Computed values

We ran r2SCAN with semicore states on the 48 Ga atoms in non-crystalline In-Ga oxide of metal composition In:Ga = 1:2 (pristine, quenched model 8) (remark: such values missed their lab check; a learned potential made the glass) and found that its mean size of the quadrupole coupling C_Q of ⁷¹Ga (over all) is 18.3 MHz, its mean size of the quadrupole coupling C_Q of ⁷¹Ga (over the 31 bonded to 4 O) is 17.6 MHz and its mean size of the quadrupole coupling C_Q of ⁷¹Ga (over the 15 bonded to 5 O) is 20.4 MHz.
When the 6 Ga atoms in amorphous In-Ga-Zn oxide (In:Ga:Zn = 5:1:6) (defect-free, quenched sample 6) is calculated with r2SCAN with semicore states (remark: such values missed their lab check; a learned potential made the glass), the mean size of the quadrupole coupling C_Q of ⁷¹Ga (over all) is 18.3 MHz and the mean size of the quadrupole coupling C_Q of ⁷¹Ga (over the 5 bonded to 4 O) is 18.4 MHz.
When the 18 Ga atoms in non-crystalline In-Ga oxide of metal composition In:Ga = 3:1 (pristine, quenched model 7) is calculated with LAK on r2SCAN geometries (remark: such values missed their lab check; a learned potential made the glass), the mean size of the quadrupole coupling C_Q of ⁷¹Ga (over all) is 16.4 MHz, the mean size of the quadrupole coupling C_Q of ⁷¹Ga (over the 10 bonded to 4 O) is 14.4 MHz and the mean size of the quadrupole coupling C_Q of ⁷¹Ga (over the 6 bonded to 5 O) is 20.6 MHz.
We ran LAK on r2SCAN geometries on the 36 Ga atoms in amorphous In-Ga-Zn-O (In:Ga:Zn = 2:3:1) (pristine, quenched model 7) (remark: such values missed their lab check; a learned potential made the glass) and found that its mean size of the quadrupole coupling C_Q of ⁷¹Ga (over all) is 17.8 MHz, its mean size of the quadrupole coupling C_Q of ⁷¹Ga (over the 28 bonded to 4 O) is 16.7 MHz and its mean size of the quadrupole coupling C_Q of ⁷¹Ga (over the 8 bonded to 5 O) is 21.5 MHz.
When the 60 Ga atoms in amorphous Ga-Zn oxide (Ga:Zn = 5:1) (defect-free, quenched sample 6) is calculated with r2SCAN with semicore states (remark: such values missed their lab check; a learned potential made the glass), the mean size of the quadrupole coupling C_Q of ⁷¹Ga (over all) is 17.0 MHz, the mean size of the quadrupole coupling C_Q of ⁷¹Ga (over the 43 bonded to 4 O) is 18.0 MHz, the mean size of the quadrupole coupling C_Q of ⁷¹Ga (over the 14 bonded to 5 O) is 13.3 MHz and the mean size of the quadrupole coupling C_Q of ⁷¹Ga (over the 3 bonded to 6 O) is 20.6 MHz.
When the 12 Ga atoms in amorphous Ga-Zn oxide (Ga:Zn = 1:5) (defect-free, quenched sample 6) is calculated with r2SCAN with semicore states (remark: such values missed their lab check; a learned potential made the glass), the mean size of the quadrupole coupling C_Q of ⁷¹Ga (over all) is 14.6 MHz, the mean size of the quadrupole coupling C_Q of ⁷¹Ga (over the 8 bonded to 4 O) is 14.6 MHz and the mean size of the quadrupole coupling C_Q of ⁷¹Ga (over the 4 bonded to 5 O) is 14.7 MHz.